Crystal & Case & Method & Remark & In 3d XPS binding energy shift vs. the mean over In atoms in the defect-free film [eV] \\
\hline
amorphous InGaZnO$_4$ quenched at 3 K/ps & In atom (neighbours O at 2.01, 2.03 and 2.16 Å; H at 1.84 Å; nearest metal Zn at 3.27 Å; 1.84 Å from the defect) at an O vacancy holding two H (charge +2; as one H on metal and a hydroxyl; the missing O was bonded to 2 In and 1 Zn; nearest metals In at 2.1 Å, Zn at 2.1 Å, In at 2.2 Å, Ga at 2.9 Å and Zn at 3.4 Å) & LAK ΔSCF on r2SCAN geometries & not checked against measurements; a learned potential made the glass; without the cell's charged background, about 0.2 eV higher per unit of positive charge & 0.39 \\